r2SCAN+rVV10 run on bare (0001) β-Si3N4, surface Si atom (bonded to 3 N, and to N of the adsorbate; 0.3 Å below the adsorbate-free surface's top heavy atom) beside reacted SiMe3(NHSiMe3) (split into C5H16NSi2 (on N and Si) and CH3 (on Si)), surface coverage 0.67 nm⁻² (remark: the surface is metastable, as it has a lower form; other products may be lower) finished: shortest Si–N bond length = 1.63 Å, d_max(Si–N) = 1.79 Å, substrate–adsorbate bond distance d(Si–N) = 1.86 Å